Simulation summary

1. SrPdGeN (space group P4/nmm, #129): r2SCAN interband ε_2 at 0.5 eV 3.0, interband ε_2 at 0.75 eV 8.5, interband ε_2 at 1 eV 9.9, interband ε_2 at 1.25 eV 6.8, interband ε_2 at 1.5 eV 7.1, interband ε_2 at 2 eV 5.0
2. TiPt₂Zn (space group Pmmn, #59): r2SCAN interband ε_2 at 3 eV 18, interband ε_2 at 5 eV 9.4
3. SrNi₃Ge₂ (space group C2/m, #12): r2SCAN interband ε_2 at 3 eV 8.0, interband ε_2 at 5 eV 6.2
4. CaLa₃Ag₄ (space group P4/mmm, #123): r2SCAN interband ε_2 at 3 eV 6.9, interband ε_2 at 5 eV 6.6
5. BaNi₄Si₁₂ (space group Im-3, #204): r2SCAN interband ε_2 at 3 eV 19, interband ε_2 at 5 eV 9.1
6. Sc₃ZrRu₂ (space group P4/mmm, #123): r2SCAN interband ε_2 at 3 eV 13, interband ε_2 at 5 eV 11
7. YHfPt₄Si₂ (space group Amm2, #38): r2SCAN interband ε_2 at 0.5 eV 25, interband ε_2 at 0.75 eV 17, interband ε_2 at 1 eV 13, interband ε_2 at 1.25 eV 15, interband ε_2 at 1.5 eV 15, interband ε_2 at 2 eV 19
8. Hf₃PdAu₂Al₃ (space group P-62m, #189): r2SCAN interband ε_2 at 3 eV 16, interband ε_2 at 5 eV 9.4
9. Ta2Ga3 (space group C2/m): r2SCAN interband ε_2 at 3 eV 18, interband ε_2 at 5 eV 15
10. CaSc₂Pd₄Ga (space group R-3m, #166): r2SCAN interband ε_2 at 3 eV 8.1, interband ε_2 at 5 eV 9.9
11. La₃PtN (space group Pnma, #62): r2SCAN interband ε_2 at 0.5 eV 54, interband ε_2 at 0.75 eV 34, interband ε_2 at 1 eV 30, interband ε_2 at 1.25 eV 24, interband ε_2 at 1.5 eV 16, interband ε_2 at 2 eV 11
12. RbNbSe3 (space group Cmc21): r2SCAN+rVV10 interband ε_2 at 0.5 eV 0.63, interband ε_2 at 0.75 eV 0.85, interband ε_2 at 1 eV 5.7, interband ε_2 at 1.25 eV 7.5, interband ε_2 at 1.5 eV 4.6, interband ε_2 at 2 eV 10